Formula & Space group & System & Functional & Remark & Result \\
\hline
orthorhombic N$_2$OSi$_2$ & Cmc2$_1$, no. 36 & niobium on the silicon site & DFT-HSE06 & this method missed its lab check on levels & luminescence band width at 300 K for capture of an electron by the defect with charge +1 0.76 eV \\
triclinic HfO$_4$Zr & P$\bar{1}$, no. 2 & titanium interstitial, an ordered alloy & DD-RSH-CAM & a lower state may be missing; this method missed its lab check on levels & luminescence band width at 300 K for capture of an electron by the defect with charge +4 0.79 eV \\
2H-S$_2$W & P6$_3$/mmc, no. 194 & silicon on the sulfur site & DFT-HSE06 & may be too deep & free-to-bound emission linewidth at 300 K (hole capture in charge state -2) 0.23 eV \\
β-N$_4$Si$_3$ & P6$_3$/m, no. 176 & indium on the silicon site & DD-RSH-CAM & a lower state may be missing; this method missed its lab check on levels & luminescence band width at 300 K for capture of an electron by the defect with charge 0 0.71 eV \\
cubic AsB & - & chromium on the boron site & DFT-HSE06 & this method missed its lab check on levels & free-to-bound emission linewidth at 300 K (hole capture in charge state -1) 0.20 eV \\
Al7BN8 & Cm & Mo on B's site, an ordered alloy & DD-RSH-CAM & - & free-to-bound emission linewidth at 300 K (hole capture in charge state 0) 0.66 eV \\
InP & - & platinum on the indium site & DD-RSH-CAM & - & free-to-bound emission linewidth at 300 K (hole capture in charge state -1) 0.24 eV \\
monoclinic Al$_7$GaN$_8$ & Cm, no. 8 & zirconium on the gallium site, an ordered alloy & DD-RSH-CAM & a lower state may be missing; this method missed its lab check on levels & free-to-bound emission linewidth at 300 K (hole capture in charge state 0) 0.63 eV \\
cubic C & Fd$\bar{3}$m, no. 227 & palladium substitutional & DFT-HSE06 & - & luminescence band width at 300 K for capture of an electron by the defect with charge +1 0.38 eV \\
cubic Sc2O3 & Ia-3 & interstitial Na & DD-RSH-CAM & a lower state may be missing; the carriers may be the host's own; this method missed its lab check on levels & free-to-bound emission linewidth at 300 K (hole capture in charge state 0) 0.72 eV \\
monoclinic B$_4$C & Cm, no. 8 & hydrogen on the carbon site, on the 2a site with 4 B neighbours at a mean 1.56 Å & DFT-HSE06 & this method missed its lab check on levels & luminescence band width at 300 K for capture of an electron by the defect with charge 0 0.56 eV \\
cubic AlP & - & silicon on the phosphorus site & DFT-HSE06 & not checked against measurements & luminescence band width at 300 K for capture of an electron by the defect with charge 0 0.38 eV \\
monoclinic Al$_7$InN$_8$ & Cm, no. 8 & boron on the aluminum site, an ordered alloy, on the 4b site with 4 N neighbours at a mean 1.89 Å & DFT-HSE06 & - & luminescence band width at 300 K for capture of an electron by the defect with charge +1 0.64 eV \\
cubic O$_3$Y$_2$ & - & nitrogen on the oxygen site & DD-RSH-CAM & this method missed its lab check on levels & free-to-bound emission linewidth at 300 K (hole capture in charge state -1) 0.67 eV \\
2H-MoS2 & P63/mmc & interstitial Ru & DFT-HSE06 & a lower state may be missing; this method missed its lab check on levels & free-to-bound emission linewidth at 300 K (hole capture in charge state -1) 0.19 eV \\
CaF2 & Fm-3m & Ge on Ca's site & DD-RSH-CAM & - & free-to-bound emission linewidth at 300 K (hole capture in charge state -1) 0.94 eV \\
cubic O$_3$SrTi & Pm$\bar{3}$m, no. 221 & iron on the strontium site & DFT-HSE06 & this method missed its lab check on levels & free-to-bound emission linewidth at 300 K (hole capture in charge state 0) 0.67 eV \\
monoclinic Al$_3$N$_4$Y & Cm, no. 8 & copper on the aluminum site, an ordered alloy, on the 2a site with 4 N neighbours at a mean 1.96 Å & DFT-HSE06 & this method missed its lab check on levels & free-to-bound emission linewidth at 300 K (hole capture in charge state -2) 0.56 eV \\
h-BN & - & iron on the boron site & DD-RSH-CAM & this method missed its lab check on levels & free-to-bound emission linewidth at 300 K (hole capture in charge state -1) 0.61 eV \\
zinc-blende GaP & F-43m & interstitial Ti & DD-RSH-CAM & a lower state may be missing; this method missed its lab check on levels & luminescence band width at 300 K for capture of an electron by the defect with charge +2 0.21 eV \\
AlAs & - & calcium on the aluminum site & DFT-HSE06 & not checked against measurements & luminescence band width at 300 K for capture of an electron by the defect with charge 0 0.35 eV \\
GaN & - & arsenic on the nitrogen site & DFT-HSE06 & - & luminescence band width at 300 K for capture of an electron by the defect with charge +1 0.47 eV \\
tetragonal rutile O$_2$Sn & - & manganese on the tin site & DFT-HSE06 & this method missed its lab check on levels & free-to-bound emission linewidth at 300 K (hole capture in charge state -1) 0.67 eV \\
zinc-blende ZnSe & F-43m & P on Zn's site & DD-RSH-CAM & - & free-to-bound emission linewidth at 300 K (hole capture in charge state 0) 0.52 eV \\